According to HSE12s, Fe2Sb2Sr [P-3m1] (remark: doubtful: it relaxed to a cell whose proportions differ from the given one's by over 8%) has a magnetic moment of 1.51 μ_B/atom.
At the PBEsol level, Al3AsN2 [I-4m2] (lattice parameters set to Al3N2P values) shows a DOS within ~0.2 eV of EF of 0.106 states/eV per atom.
According to SevenNet-0 (machine-learned potential), V4RhAu3 [I4/mmm] has a K0 of 164 GPa.
At the r2SCAN level, Li3Sb [Fm-3m] (+2.4% shear strain between [110] and [001]) (remark: without LO-TO splitting) shows a highest phonon wavenumber at q = 0 (without LO–TO splitting) of 353 cm-1.
At the r2SCAN+rVV10 level, Ba2F6Sr [Immm] shows a calculated bandgap of 7.26 eV.
In experiments on In2Te (phase not stated), the density is 6.47 g/cm³. According to PBEsol, In2Te [C2/m] has a unit-cell edge length a of 12.94 Å, a lattice parameter b of 4.348 Å, a c-axis lattice parameter of 6.279 Å, a volumetric mass density of 6.717 g/cm3, an average distance from each atom to its closest neighbor of 3.044 Å and a lattice angle β of the conventional cell of 90.87 °.
According to r2SCAN+rVV10, In4AlPAs4 [Imm2] (at 4.5 GPa) has a calculated bandgap of 1.04 eV.
At the PBEsol level, MgZn3S4 [Pmm2] shows a volume per atom of 20.0 Å3/atom.
According to HSE06, corundum-type Ir2O3 (remark: doubtful: it includes the strain energy of another functional's geometry) has an E_f of -0.44 eV atom⁻¹.
At the HSE06 level, Cd4HgS4Se [R3m] (remark: without LO-TO splitting) shows a highest phonon wavenumber at q = 0 (without LO–TO splitting) of 293 cm-1.
According to r2SCAN, Cd3Hg3SeTe5 [P3m1] has a calculated bandgap of 0.00 eV.
At the PET-MAD-S 1.6 (machine-learned potential) level, AgAlS2 [R3m] shows a relative energy vs. the I-42d polymorph of 80.17 meV atom⁻¹.